DFT results

| Compound | Space group | System | Functional | Result |
|---|---|---|---|---|
| BaMnNiP2 | I-4m2 | Cr on the Mn site (Cr_Mn), 1 out of 5 | r2SCAN meta-GGA | density of states within about 0.4 eV of the Fermi energy 0.487 states/eV per atom |
| YPt3As(100) surface | I4mm | 8.0 Å thick film | DFT (PBEsol) | density of states within about 0.2 eV of the Fermi energy 0.626 states/eV per atom |
| Sr4O3F2(010) surface | C2/m | 3.6 Å thick film | r2SCAN meta-GGA | electron affinity χ 0.93 eV |
| KZn2BO3Br2 | R32 | Cd on the Zn site (Cd_Zn), 1 out of 14 | r²SCAN+D3(BJ)-ATM | ΔE_sub 0.81 eV |